[DFT (PBEsol)] double perovskite Cs₂NaBiBr₆: CBM effective mass = 0.41 m_e
[DFT (LDA)] Y2Ga3N5 in R-3m: CBM effective mass = 0.33 m_e
[DFT (PBEsol)] Mn3O4 in Fdd2: CBM effective mass = 1.51 m_e
[DFT (PBEsol)] Na₆SiWO₈ in P2, -0.5% biaxial strain in the (100) plane (remark: doubtful): CBM effective mass = 3.27 m_e
[DFT (LDA)] Li₂NbBiO₆ in R3: CBM effective mass = 0.61 m_e
[DFT (LDA)] WSSe in Cm, -0.8% biaxial strain in the (100) plane (remark: doubtful): CBM effective mass = 0.45 m_e
[DFT (PBEsol)] CsKI₂ in P3̄m1: CBM effective mass = 0.31 m_e
[r²SCAN+rVV10] YLuSi2O7 in C2/m, -0.5% biaxial strain in the (100) plane: CBM effective mass = 0.50 m_e
[DFT (PBE)] MgY₂Te₄ in P6̄m2, +2% biaxial strain in the (0001) plane, other dimensions held: CBM effective mass = 1.10 m_e
[DFT (PBEsol)] CaCo2O4 in Pnma, +1% uniaxial strain along [100], other dimensions held: CBM effective mass = 1.50 m_e
[DFT (PBEsol)] GeSiO₄ in P4̄2₁m, +2.4% biaxial strain in the (100) plane, other dimensions held: CBM effective mass = 0.29 m_e
[GLLB-SC] HfSnTe₂Se₂ in C2, -1.5% uniaxial strain along [100]: CBM effective mass = 0.52 m_e